{"formula": "tetragonal GaInAg2S4", "sg": "I-4", "xc": "HSE06 with independent particles, at long wavelengths", "long-wave birefringence by independent particles on HSE06's bands": 0.029, "long-wave refractive index by independent particles on HSE06's bands": 2.35}
{"formula": "orthorhombic Cu2GeTeSe2", "sg": "Cmc21", "xc": "HSE06 with independent particles, at long wavelengths", "long-wave birefringence by independent particles on HSE06's bands": 0.043, "long-wave refractive index by independent particles on HSE06's bands": 3.08}
{"formula": "monoclinic Ti2Fe2O7", "sg": "C2/m", "xc": "HSE06 with independent particles, at long wavelengths", "long-wave birefringence by independent particles on HSE06's bands": 0.090, "long-wave refractive index by independent particles on HSE06's bands": 2.07}
{"formula": "scheelite-type ScLiF4", "xc": "HSE06 with independent particles, at long wavelengths", "long-wave birefringence by independent particles on HSE06's bands": 0.005, "long-wave refractive index by independent particles on HSE06's bands": 1.51}
{"formula": "Ag2SnTe2Se", "sg": "Cmc21", "xc": "HSE06 with independent particles, at long wavelengths", "long-wave birefringence by independent particles on HSE06's bands": 0.083, "long-wave refractive index by independent particles on HSE06's bands": 3.05}
{"formula": "CoGa2S4", "sg": "I-4", "xc": "HSE06 with independent particles, at long wavelengths", "long-wave birefringence by independent particles on HSE06's bands": 0.013, "long-wave refractive index by independent particles on HSE06's bands": 2.31}
{"formula": "NaZn2InTe4", "sg": "I-42m", "xc": "HSE06 with independent particles, at long wavelengths", "long-wave birefringence by independent particles on HSE06's bands": 0.031, "long-wave refractive index by independent particles on HSE06's bands": 2.55}
{"formula": "Ba2AmHfO6", "sg": "P4/mmm", "xc": "HSE06 with independent particles, at long wavelengths", "long-wave birefringence by independent particles on HSE06's bands": 0.053, "long-wave refractive index by independent particles on HSE06's bands": 2.03}
{"formula": "triclinic Bi3SbO7", "sg": "P-1", "xc": "HSE06 with independent particles, at long wavelengths", "long-wave birefringence by independent particles on HSE06's bands": 0.075, "long-wave refractive index by independent particles on HSE06's bands": 2.20}
{"formula": "rhombohedral CrCuF6", "sg": "R-3", "xc": "HSE06 with independent particles, at long wavelengths", "long-wave birefringence by independent particles on HSE06's bands": 0.227, "long-wave refractive index by independent particles on HSE06's bands": 2.33}
{"formula": "rhombohedral Cu3YTe3", "sg": "R-3", "xc": "HSE06 with independent particles, at long wavelengths", "long-wave birefringence by independent particles on HSE06's bands": 0.117, "long-wave refractive index by independent particles on HSE06's bands": 3.13}
{"formula": "rhombohedral SrBa2TeO6", "sg": "R-3", "xc": "HSE06 with independent particles, at long wavelengths", "long-wave birefringence by independent particles on HSE06's bands": 0.011, "long-wave refractive index by independent particles on HSE06's bands": 1.85}
{"formula": "Ag2SnTe2S", "sg": "Cmc21", "xc": "HSE06 with independent particles, at long wavelengths", "long-wave birefringence by independent particles on HSE06's bands": 0.085, "long-wave refractive index by independent particles on HSE06's bands": 2.96}
{"formula": "rhombohedral RuCa3NaO6", "sg": "R-3c", "xc": "HSE06 with independent particles, at long wavelengths", "long-wave birefringence by independent particles on HSE06's bands": 0.028, "long-wave refractive index by independent particles on HSE06's bands": 2.09}
{"formula": "Ca3MgTe4", "sg": "Cmmm", "xc": "HSE06 with independent particles, at long wavelengths", "long-wave birefringence by independent particles on HSE06's bands": 0.007, "long-wave refractive index by independent particles on HSE06's bands": 2.49}
{"formula": "rhombohedral MnMgLa2O6", "sg": "R-3", "xc": "HSE06 with independent particles, at long wavelengths", "long-wave birefringence by independent particles on HSE06's bands": 0.035, "long-wave refractive index by independent particles on HSE06's bands": 2.15}
{"formula": "monoclinic In2MgCu2S5", "sg": "Cm", "xc": "HSE06 with independent particles, at long wavelengths", "long-wave birefringence by independent particles on HSE06's bands": 0.045, "long-wave refractive index by independent particles on HSE06's bands": 2.36}
{"formula": "tetragonal MnCaPF", "sg": "P4/nmm", "xc": "HSE06 with independent particles, at long wavelengths", "long-wave birefringence by independent particles on HSE06's bands": 0.302, "long-wave refractive index by independent particles on HSE06's bands": 2.56}
{"formula": "orthorhombic ZnSrO2", "sg": "Pnma", "xc": "HSE06 with independent particles, at long wavelengths", "long-wave birefringence by independent particles on HSE06's bands": 0.039, "long-wave refractive index by independent particles on HSE06's bands": 1.86}
{"formula": "tetragonal PdTl2F5", "sg": "P4/mmm", "xc": "HSE06 with independent particles, at long wavelengths", "long-wave birefringence by independent particles on HSE06's bands": 0.254, "long-wave refractive index by independent particles on HSE06's bands": 1.87}
{"formula": "tetragonal SnGa2MgN4", "sg": "I-42m", "xc": "HSE06 with independent particles, at long wavelengths", "long-wave birefringence by independent particles on HSE06's bands": 0.010, "long-wave refractive index by independent particles on HSE06's bands": 2.23}
{"formula": "orthorhombic GaAsO4", "sg": "C2221", "xc": "HSE06 with independent particles, at long wavelengths", "long-wave birefringence by independent particles on HSE06's bands": 0.033, "long-wave refractive index by independent particles on HSE06's bands": 1.62}
{"formula": "tetragonal ScKRb2F6", "sg": "I4/m", "xc": "HSE06 with independent particles, at long wavelengths", "long-wave birefringence by independent particles on HSE06's bands": 0.002, "long-wave refractive index by independent particles on HSE06's bands": 1.42}
{"formula": "tetragonal V2BiGdO8", "sg": "I-4m2", "xc": "HSE06 with independent particles, at long wavelengths", "long-wave birefringence by independent particles on HSE06's bands": 0.192, "long-wave refractive index by independent particles on HSE06's bands": 2.10}